Simulation summary

Formula; Symmetry; System; Method; Remark; Result
RuNiSn4; R-3m, no. 166; -; PET-OMat-S (machine-learned potential); -; lowest ω_opt(Γ) (< 0 if imaginary) 69.62 cm-1
Zn2PBr; I-42d, no. 122; -; r2SCAN+D3(BJ)-ATM; -; mean atomic volume 23.1 Å^3/atom
WC-type tantalum monocarbide; -; +2.25% shear, axes [11-20] and [1-100]; LDA; -; "near-Fermi-level density of states (DOS, window half-width ≈ 0.2 eV) 0.789 states/eV per atom; mean magnitude of the group velocity on the Fermi surface 3.836 10⁵ m/s; energy relative to the unstrained structure 3.146 meV/atom; shear component of the stress tensor 3.969 GPa"
HfZr3O8; Pm; -; r2SCAN+D3(BJ); doubtful: it includes the strain energy of another functional's geometry; enthalpy of mixing ΔH_mix from the Pnma end members HfO2 and ZrO2 0.340 meV/atom
CaCd3Zn; I4mm, no. 107; -; r2SCAN; doubtful; unscreened plasma frequency along c 7.069 eV
VCu3; Pm-3m; -; LDA (VWN); -; magnetic moment per atom 0.73 μ_B/atom
Rb2HgSiSe4; I-42m, no. 121; -; r2SCAN; -; mean atomic volume 29.7 Å^3/atom
Sc3GeTe2; Immm; -; PBEsol; without LO-TO splitting; ω_max(Γ) 250 cm-1